Calculations on NbPt (P4/mmm) with DFT (LDA) yield a DOS near EF (about ±0.2 eV) of 0.606 states/eV per atom and a mean carrier speed at the Fermi energy of 6.110 10⁵ m/s. With DFT (LDA), we obtain for Sc₂SiTe (R3m) (on the lattice of Sc2GeTe) a DOS near EF (about ±0.2 eV) of 0.336 states/eV per atom and a mean carrier speed at the Fermi energy of 4.157 10⁵ m/s. Calculations on NbO₄Sr₂ (I4/mmm) (+2% uniaxial strain along [110], other dimensions held) with HSEsol yield a DOS near EF (about ±0.2 eV) of 0.270 states/eV per atom, a strain energy per atom of 3.810 meV atom⁻¹ and a σ_uniaxial (tensile > 0) of 4.162 GPa. Calculations on GeSiVW (Pmm2) (on the lattice of WTiSiGe) with v2-sregTM yield a DOS near EF (about ±0.2 eV) of 0.733 states/eV per atom. Calculations on Al₂CaNi₃ (P6/mmm) with hybrid DFT (HSE06) (remark: doubtful) yield a DOS near EF (about ±0.2 eV) of 0.236 states/eV per atom. Calculations on δ-tungsten mononitride (P6̄m2) (-1% biaxial strain in the (10-10) plane) with hybrid DFT (HSE06) yield a DOS near EF (about ±0.2 eV) of 0.415 states/eV per atom, a mean carrier speed at the Fermi energy of 8.602 10⁵ m/s, a strain energy per atom of 5.649 meV atom⁻¹ and a ⟨σ∥⟩ (tension positive) of -9.294 GPa. With rev-vdW-DF2, we obtain for AlCuIr₂ (P4/mmm) a DOS near EF (about ±0.2 eV) of 0.932 states/eV per atom and a mean carrier speed at the Fermi energy of 3.087 10⁵ m/s. Calculations on AuMg₄Tl (I422) with hybrid DFT (HSE06) yield a DOS near EF (about ±0.2 eV) of 0.301 states/eV per atom. With r2SCAN+D3(BJ)-ATM, we obtain for Ag₂Ca (Imma) (-1.5% biaxial strain in the (010) plane) a DOS near EF (about ±0.2 eV) of 0.365 states/eV per atom, a strain energy per atom of 4.188 meV atom⁻¹ and a ⟨σ∥⟩ (tension positive) of -2.077 GPa. With DFT (r2SCAN), we obtain for CoMo (P4/mmm) (+2% biaxial strain in the (001) plane) a DOS near EF (about ±0.2 eV) of 0.623 states/eV per atom, a mean carrier speed at the Fermi energy of 5.314 10⁵ m/s, a strain energy per atom of 14.51 meV atom⁻¹ and a ⟨σ∥⟩ (tension positive) of 9.024 GPa. Calculations on AsC₂SnZr₄ (P6̄m2) with HSE03 (remark: doubtful: the average over energy may be far from the value at the Fermi level itself, and can even change the other way) yield a DOS near EF (about ±0.2 eV) of 0.250 states/eV per atom. Calculations on FeNiPt₂ (P4/mmm) with HSEsol yield a DOS near EF (about ±0.2 eV) of 0.287 states/eV per atom, a spin polarization ratio near the Fermi energy of -42.04 % and a largest atomic spin magnetic moment of 3.730 μB. Calculations on GePd₅ (C2/m) (on the lattice of Cu5Ge) with DFT (PBEsol) yield a DOS near EF (about ±0.2 eV) of 0.650 states/eV per atom. With DFT (LDA), we obtain for GeSY₂ (R3̄m) a DOS near EF (about ±0.2 eV) of 0.295 states/eV per atom and a mean carrier speed at the Fermi energy of 4.558 10⁵ m/s. Calculations on AgRu₇ (P4/mmm) (on the lattice of AgCu7) with DFT (PBEsol) yield a DOS near EF (about ±0.2 eV) of 0.832 states/eV per atom. With hybrid DFT (HSE06), we obtain for isoferroplatinum (FePt₃) (-0.8% biaxial strain in the (001) plane) (remark: not the ground state) a DOS near EF (about ±0.2 eV) of 0.342 states/eV per atom, a spin polarization ratio near the Fermi energy of -19.38 %, a largest atomic spin magnetic moment of 3.847 μB, a strain energy per atom of 2.018 meV atom⁻¹ and a ⟨σ∥⟩ (tension positive) of -2.590 GPa. In experiments on unstrained FePt3 (Pm-3m), the ordered moment is 3.3 μB (for Fe). Calculations on Ti3WAu2 (P4/mmm) with DFT (PBEsol) yield a DOS near EF (about ±0.2 eV) of 1.003 states/eV per atom, a spin polarization ratio near the Fermi energy of 6.91 %, a Voigt–Reuss–Hill shear modulus of 50.04 GPa, an isotropic Young's modulus in the Voigt–Reuss–Hill (VRH) scheme of 136.6 GPa, a c11 of 232.2 GPa and a c12 of 138.4 GPa. With DFT (PBEsol), we obtain for AlAs₅B₄ (R3m) a DOS near EF (about ±0.2 eV) of 0.102 states/eV per atom, a Voigt–Reuss–Hill shear modulus of 73.53 GPa, an isotropic Young's modulus in the Voigt–Reuss–Hill (VRH) scheme of 181.6 GPa, a c11 of 220.6 GPa, a c12 of 40.40 GPa and a c13 of 58.72 GPa. Calculations on HfMgSc₂ (P4/mmm) with rVV10 yield a DOS near EF (about ±0.2 eV) of 1.106 states/eV per atom and a mean carrier speed at the Fermi energy of 2.117 10⁵ m/s. With r2SCAN+SOC, we obtain for SrIr3Ga2 (P6/mmm) (remark: doubtful) a DOS near EF (about ±0.2 eV) of 0.581 states/eV per atom. Calculations on AlCu₆Mg (P6̄m2) with DFT (PBEsol) (remark: doubtful) yield a DOS near EF (about ±0.2 eV) of 0.330 states/eV per atom. With rSCAN, we obtain for C₂N₃Ta₄W (P3m1) a DOS near EF (about ±0.2 eV) of 0.257 states/eV per atom. Calculations on Ag₂LaPt₃ (Cmmm) (on the lattice of LaRh2Pt3) with r2SCAN+SOC yield a DOS near EF (about ±0.2 eV) of 0.433 states/eV per atom. With vdW-DF-cx, we obtain for MoV₂ (I4/mmm) a DOS near EF (about ±0.2 eV) of 1.187 states/eV per atom and a mean carrier speed at the Fermi energy of 3.992 10⁵ m/s. With hybrid DFT (HSE06), we obtain for Au₂Ti (I4/mmm) (-1.2% biaxial strain in the (100) plane) a DOS near EF (about ±0.2 eV) of 0.323 states/eV per atom, a spin polarization ratio near the Fermi energy of 33.61 %, a largest atomic spin magnetic moment of 0.696 μB, a strain energy per atom of 0.524 meV atom⁻¹ and a ⟨σ∥⟩ (tension positive) of -0.624 GPa. Calculations on CuPdSr₂ (R3m) (-1% biaxial strain in the (11-20) plane) with r2SCAN+SOC yield a DOS near EF (about ±0.2 eV) of 0.648 states/eV per atom, a mean carrier speed at the Fermi energy of 4.888 10⁵ m/s, a strain energy per atom of 0.934 meV atom⁻¹ and a ⟨σ∥⟩ (tension positive) of -0.474 GPa. Calculations on Au₂Nb₃Ti₃ (R32) with HISS yield a DOS near EF (about ±0.2 eV) of 0.472 states/eV per atom. With DFT (LDA), we obtain for Al₂C (P3̄m1) (on the lattice of Al2B) a DOS near EF (about ±0.2 eV) of 0.389 states/eV per atom. With DFT (r2SCAN), we obtain for CaIr₂ScTa (I4̄m2) a DOS near EF (about ±0.2 eV) of 0.683 states/eV per atom, a ħω_p (directional average) of 2.821 eV, an ab-plane unscreened plasma frequency of 2.630 eV, a c-axis Drude plasma frequency of 3.170 eV, a mean ρ0 × λ over crystal directions of 22.13 10⁻¹⁶ Ω m² and a resistivity–mean free path product in the basal plane of 25.10 10⁻¹⁶ Ω m². Calculations on V5Pd (Cmmm) with rev-vdW-DF2 yield a DOS near EF (about ±0.2 eV) of 0.927 states/eV per atom. With DFT (r2SCAN), we obtain for L12 InPt₃ (Pm3̄m) (+1.5% uniaxial strain along [111]) a DOS near EF (about ±0.2 eV) of 0.733 states/eV per atom, a mean carrier speed at the Fermi energy of 4.122 10⁵ m/s, a strain energy per atom of 2.557 meV atom⁻¹ and a σ_uniaxial (tensile > 0) of 3.347 GPa. Calculations on CaLaNb₂O₆ (R32) with DFT (PBEsol) yield a DOS near EF (about ±0.2 eV) of 0.463 states/eV per atom.